Calculations on gas-phase ligand exchange between SiH2I2 and SnCl4 to form SiHClI2 and SnHCl3 with ωB97X-D3(BJ) yield a length of the reacting Si–H bond in the first reactant of 1.48 Å, a Mayer bond order (MBO) of the reactive Si–H bond in the first reactant of 0.94, a Hirshfeld charge of Si in the first reactant of 0.24 e, a Sn–Cl interatomic distance for the bond undergoing reaction in the second reactant of 2.28 Å, a MBO(Sn–Cl) for the reacting bond in the second reactant of 1.04 and a Hirshfeld charge of the tin atom in the second reactant of 0.56 e.
Calculations on an O atom (bonded to 1 In and 2 Ga; 2.62 Å from the defect) at interstitial H (charge +1; as a hydroxyl; nearest metals Ga at 2.4 Å, Ga at 2.5 Å, In at 2.5 Å, Ga at 2.7 Å and Ga at 3.3 Å) in amorphous In-Ga oxide (In:Ga = 1:5) with r2SCAN (remark: such values missed their lab check; a learned potential made the glass) yield a nuclear quadrupole coupling constant C_Q of ¹⁷O of -3.86 MHz and a η (EFG) of 0.70.
Calculations on the etch step (*O)3Si(OSi(CH3)3) + HF(g) + NH3(g) → (*O)3SiF + NH3(g) + Si(CH3)3(OH)(g) (HF replacing OSi(CH3)3, with NH3 as the proton's relay) on a-SiO2 with 2.1 OSiMe3/nm² and 2.1 OH/nm² (at the Si atom initially coordinated to four O atoms at 1.59, 1.61, 1.65 and 1.65 Å, breaking the 1.59 Å bond, 1.45 nm² supercell) with r2SCAN+rVV10 (remark: one patch of a glass that a learned potential made; one site of one small amorphous model; the saddle covers only part of the step) yield a zero-point correction to the activation barrier (from an intermediate) of -0.15 eV and a zero-point energy correction to the TS energy with respect to the isolated reactants of 0.13 eV.
With HSE06 on r2SCAN geometries, we obtain for an added Ru atom in a-SiCN:H (H content 39 at.%) (charge state 0, averaged over cells) (remark: not checked against measurements; the glass is a bond-switching model; a lower path may be missing) an effective migration barrier over 10 Å, measured from the lowest site of 2.71 eV.
With HSE06 ΔSCF on r2SCAN geometries, we obtain for an In atom (neighbours O at 2.11, 2.15, 2.23, 2.23, 2.29 and 2.36 Å; nearest metal Ga at 3.15 Å; 3.82 Å from the defect) at an O vacancy (charge +2; the missing O was bonded to 1 In, 1 Ga and 1 Zn; nearest metals Ga at 1.9 Å, Zn at 2.0 Å, In at 2.6 Å, Ga at 3.3 Å and Ga at 3.3 Å) in amorphous In-Ga-Zn-O (In:Ga:Zn = 2:1:2) (remark: not checked against measurements; a learned potential made the glass; includes a lasting rearrangement of the glass; without the cell's charged background, about 0.2 eV higher per unit of positive charge) an E_B(In 3d) − ⟨E_B(In 3d, defect-free film)⟩ of 0.32 eV.
With r2SCAN on HSE06 geometries, we obtain for N on P's site next to S on P's site in zinc-blende GaP (space group F-43m) (charge 0, spin 1/2, about Cs symmetry, nucleus: Ga with 1 N at 2.03 Å and 3 P at 2.39 to 2.42 Å, 3.28 Å from the atom with the most spin, mean of 2 alike) (remark: this charge is never the stable one; rough, as it's sensitive to the k-mesh; the isotropic part lacks core polarization; in a test radical the isotropic part was over 25% off the all-electron value) a ⁶⁹Ga isotropic hyperfine coupling of 117 MHz and a dipolar hyperfine coupling T(⁶⁹Ga) (A∥ = A_iso + 2T) of 3.79 MHz.
With r2SCAN with semicore states, we obtain for an O atom (bonded to 4 In at 2.07 to 2.24 Å) in amorphous In-Zn oxide (In:Zn = 5:1) (defect-free, quenched sample 7) (remark: such values missed their lab check; a learned potential made the glass; the sign means little, as η is near 1) a nuclear quadrupole coupling constant C_Q of ¹⁷O of -2.18 MHz.
Calculations on 4H-SiC (P63mc) with V on 2.78% of the C sites (1.3×10²¹ cm⁻³) (periodic array of neutral dopants, site beside 4 Si (hexagonal), at the undoped r2SCAN lattice, site symmetry m, no spin-orbit coupling) with HSE06 on r2SCAN geometries (remark: not checked against measurements; another form is close in energy, and other methods may prefer it) yield a doping-induced energy shift of the lowest VBM sublevel, majority spin of -0.161 eV, a spectral weight, lowest split VBM level (majority spin) of 40 %, a doping-induced valence-band-edge shift ΔE_v for the second-lowest split component (majority spin) of -0.114 eV and a spectral weight of the second-lowest VBM-derived level (majority spin) of 41 %.
Calculations on Rh substituting for Hf in baddeleyite-type HfO2 (charge +1, spin 1, about C1 symmetry, nucleus: O with 1 Rh at 2.03 Å and 3 Hf at 2.17 to 2.30 Å, 2.03 Å from the atom with the most spin) with PBEsol on HSE06 geometries yield a ¹⁷O A_iso of 0.48 MHz, an anisotropic ¹⁷O hyperfine coupling constant b (A∥ = a + 2b) of 2.56 MHz, a ¹⁷O C_Q of -4.03 MHz and a ∫(ρ↑ − ρ↓) dV over the atom's Voronoi cell of 0.053 electrons.
Calculations on Fe on Ga's site next to interstitial N in wurtzite GaN (space group P63mc) (charge +1, spin 5/2, about C1 symmetry, nucleus: N with 1 N at 1.25 Å, 2 Ga at 2.01 to 2.09 Å and 1 Fe at 2.03 Å, part of the defect, 2.03 Å from the atom with the most spin) with HSE06 (remark: a state with opposed spins is lower; not HSE06's ground state) yield a ¹⁴N Fermi contact hyperfine constant of 2.33 MHz, a ¹⁴N anisotropic hyperfine constant b (A∥ = a + 2b) of 3.84 MHz, a ¹⁴N NQCC of -1.11 MHz, a quadrupole asymmetry parameter of 0.80, a ∫(ρ↑ − ρ↓) dV over the atom's Voronoi cell of 0.112 electrons and a net s-electron spin within the atom's projector augmented-wave sphere of 0.004 electrons.
Calculations on the reaction CH3CH(CH3)OH* → CH3C(CH3)OH* + H* on Mo(110) precovered with 2.9 (CH3)3CN per nm² (1.75 nm² cell) with optB88-vdW//rev-vdW-DF2 (remark: the same calculation in rev-vdW-DF2 missed its lab check on clean surfaces' barriers) yield an energy barrier for the surface reaction from the adsorbed initial state of 1.41 eV and a transition-state energy referenced to the vapour-phase reactant of 0.80 eV.
Calculations on H3PO4-induced splitting of Si(OSiH3)(OH)2-OSiH3 (SiO2 model cluster) at its Si–O bond under aqueous conditions (associative attack at 1 molar etchant, with 4 more water molecules included explicitly) with r2SCAN-D4/SMD//B3LYP-D4 (remark: this method missed its lab check; the change with temperature is unreliable) yield a common logarithm of the transition-state theory (TST) rate per bond per second in 1 molar etchant at 80 °C of 1.2 and a common logarithm of the transition-state theory (TST) rate per bond per second in 1 molar etchant at 160 °C of 1.3.